Calculated properties

| crystal | case | functional | remark | Arrhenius activation energy E_a with the adsorbed state as initial state, T = 250 °C [eV] | log10 of the rate constant from the adsorbed state in s⁻¹ at 250 °C | log10 of the reverse rate constant in s⁻¹ at 250 °C | log10 γ (γ = reaction probability per collision) at 250 °C |
|---|---|---|---|---|---|---|---|
| methylated a-SiO2 (SiOCH model) with 2.8 Si-CH3 and 1.4 OH per nm² | reaction Ru(tmm)(CO)3 → Ru(tmm)(CO)2* + CO (Ru(tmm)(CO)3 = tricarbonyl(trimethylenemethane)ruthenium) at a full inhibitor layer of 1,3-dimethylimidazol-2-ylidene (bound by IMe + H* → C5H9N2*; 0.7 per nm²), 1.45 nm² cell, gas at 10 Pa | transition-state theory on rev-vdW-DF2//r2SCAN+rVV10 | not checked against measurements; an unconfirmed saddle; one patch of a glass that a learned potential made; the slab may have a lower form; with estimated vibrations | 1.62 | -2.5 | 9.5 | -16.6 |